Simulation summary

## trigonal copper indium diselenide (CuInSe2) in No. 156
r2SCAN+rVV10 results
calculated band gap: 0.0 eV
expt.: CuInSe2 (I-42d): band gap 1.0 eV

## monoclinic CSn2Zr6 in No. 14
DFT (r2SCAN) results
enthalpy of formation: -0.5 eV/atom

## monoclinic LiO6SbY2 in No. 14, (011)-oriented surface, differently terminated
DFT (r2SCAN) results
remark: perhaps lowered by a distortion
surface energy: 1.5 J m⁻²

## monoclinic Ge5Rh3Tm2 in No. 15
DFT (r2SCAN) results
enthalpy of formation: -0.8 eV/atom

## Au3Zn (R2), (401)-oriented surface
DFT (r2SCAN) results
workfunction: 4.9 eV

## tetragonal Co3Fe4Sc in No. 123, (111)-oriented surface
DFT (r2SCAN) results
surface energy: 2.2 J m⁻²

## trigonal Ge11MoSe4Te8 in No. 156
r2SCAN+rVV10 results
atomic volume: 25 Å^3/atom

## Nd2GaAlO6 in P21/c
HSE06, of the electrons alone, at long wavelengths results
double refraction: 0.035
index of refraction (n): 2.025

## monoclinic GeK8S16Zn11 in No. 5
DFT (r2SCAN) results
bulk modulus K: 30 GPa

## orthorhombic AlITe in No. 62
hybrid DFT (HSE06) results
calculated E_g (direct): 3.02 eV

## CaBi2O6 in P-31m
r2SCAN+rVV10 results
mass per unit volume: 7.04 g/cm3
energy relative to competing phases: 35 meV per atom
atomization energy per atom: 4.25 eV/atom

## hexagonal AcAl9Fe2 in No. 191
DFT (r2SCAN) results
enthalpy of formation: -0.3 eV/atom

## orthorhombic MgSiN2 in Pna21, (110) surface
DFT (r2SCAN) results
surface energy: 2.1 J m⁻²

## Ba4Zn4Ge19 in R3c, (10-10) surface
DFT (r2SCAN) results
remark: may be polar
surface energy: 0.8 J m⁻²

## trigonal I6PbPt in No. 163
r2SCAN+rVV10 results
mass per unit volume: 6.04 g/cm3
energy relative to competing phases: 36 meV per atom
atomization energy per atom: 2.59 eV/atom

## rhombohedral AuO2Sc in No. 166
DFT (r2SCAN) results
net magnetic moment μ: 0.0 Bohr magnetons per atom

## triclinic AgGe7In7O28S in No. 1, (10-2)-oriented surface
DFT (r2SCAN) results
remark: may be polar
surface energy: 1.1 J m⁻²

## monoclinic F8S in No. 12, (11-1)-oriented surface
r2SCAN+rVV10 results
ionization potential: 9.7 eV

## orthorhombic AcInN2 in No. 62
hybrid DFT (HSE06) results
calculated E_g (direct): 1.51 eV
mass per unit volume: 9.35 g/cm3

## hexagonal Au2BMg3Pt3 in No. 189, (10-11)-oriented surface
DFT (r2SCAN) results
surface energy: 1.3 J m⁻²

## hexagonal ReSi4V in No. 181, (11-22)-oriented surface
DFT (r2SCAN) results
workfunction: 4.5 eV

## hexagonal thallous selenide (Tl2Se) in No. 194
r2SCAN+rVV10 results
bulk modulus K: 16 GPa

## orthorhombic ordered In0.4Al0.6P in No. 36
DFT (r2SCAN) results
net magnetic moment μ: 0.0 Bohr magnetons per atom

## rhombohedral calcium orthovanadate (Ca3V2O8) in No. 166, (10-11)-oriented surface
r2SCAN+rVV10 results
remark: perhaps lowered by a distortion
surface energy: 0.8 J m⁻²